Simulation summary

Task: estimate the PET-OMAD-S (machine-learned potential) result for Li2CaPbCl6 (space group R3) (-1.5% uniaxial strain along [0001]).
Answer: volume 23.2 Å³/atom

Task: estimate the PET-OMAD-S (machine-learned potential) result for Si5Se5S (space group Cm).
Answer: enthalpy of formation -0.15 eV per atom